First-principles data

## HfO2(001) (monoclinic, clean surface), surface Hf atom (bonded to 6 O, and to F of the adsorbate; 1.1 Å below the adsorbate-free surface's top heavy atom; Hf-O 1.97 to 2.62 Å, Hf-adsorbate F 2.16 Å) beside reacted hexafluorobutadiene (split into C4F4 (on Hf and O) and 2 × F (on Hf)), coverage 0.95 per nm²
r2SCAN on r2SCAN+rVV10 geometries results
remark: the surface is metastable, as it has a lower form; other products may be lower
Bader charge on Hf in the ground state: 2.64 e
final-state Bader charge of Hf, including the core-hole charge: 2.79 e